DFT results

## potassium aluminate (P-3m1)
DD-r2SCANH results
theoretical lowest direct bandgap: 8.014 eV